DFT results

Task: estimate the PBEsol result for B11 TiAg (P4/nmm).
Answer: Drude plasma energy (mean over directions) 4.295 eV, Drude plasma energy (in the basal plane) 4.657 eV, Drude plasma energy (along c) 3.460 eV, resistivity times mean free path, ρλ (mean over directions) 17.58 10⁻¹⁶ Ω m², resistivity times mean free path, ρλ (in the basal plane) 16.55 10⁻¹⁶ Ω m² and resistivity times mean free path, ρλ (along c) 20.09 10⁻¹⁶ Ω m²

Q: What does r2SCAN give for TiGeSi (C2/m) (lattice fixed to that of MoGeSi) (remark: doubtful)?
A: The Drude plasma energy (mean over directions) is 5.859 eV.